[HSE06] HfTaNb2S8, Se substituting for S (next to 2 Nb and 1 Ta) in a sheet, 1 in 24 (remark: doubtful: it includes the strain energy of another functional's geometry): substitution energy = 0.29 eV
[PET-OMat-S (machine-learned potential)] hexagonal Sr2H3NO6 (space group P-62m, no. 189), Ca-on-Sr substitution, 1 in every 4 substituted: substitution energy = 0.14 eV
[vdW-DF2] cubic SnO2 (space group Pa-3, no. 205), W-on-Sn substitution, 1 in every 8 substituted: substitution energy = -1.36 eV
[HSE06] hexagonal intermetallic MgZnGa (space group P-6m2, no. 187), In-on-Zn substitution, 1 in every 12 substituted (remark: doubtful: the cell's symmetry or starting geometry may have kept it from a lower structure): substitution energy = 0.31 eV
[PBEsol] tetragonal intermetallic SrMgHfPt2 (space group I-4m2, no. 119), Co-on-Pt substitution, 1 in every 10 substituted: substitution energy = 2.18 eV
[PBEsol] MgPt2In (space group P4/mmm), Pb substituting for In, 1 in 8: substitution energy = 1.35 eV
[MACE-MPA-0 (machine-learned potential)] monoclinic lithium gold phosphide (LiAuP2) (space group C2/m, no. 12), Cd-on-Au substitution, 1 in every 12 substituted: substitution energy = 0.58 eV
[r2SCAN] La4GeBiTe2 (space group P2/m), Sb substituting for Bi, 1 in 4: substitution energy = -0.56 eV
[PBEsol] rhombohedral LiScC2O6 (space group R-3, no. 148), B-on-C substitution, 1 in every 8 substituted: substitution energy = -0.44 eV
[r²SCAN+D3(BJ)-ATM] monoclinic intermetallic BaSrCa2Pt (space group P2/m, no. 10), La-on-Ca substitution, 1 in every 12 substituted: substitution energy = -0.06 eV
[HSE06] hexagonal intermetallic Mg3RhPd2Ga3 (space group P-62m, no. 189), In-on-Mg substitution, 1 in every 9 substituted: substitution energy = 0.34 eV
[HSE06] ZnGeSn2O6 (space group R3), In substituting for Ge, 1 in 4 (remark: doubtful: it includes the strain energy of another functional's geometry): substitution energy = -1.49 eV